{"compound": "NbGe32Si31", "space_group": "P-43m", "method": "r2SCANh", "heat of formation [eV atom⁻¹]": 0.05}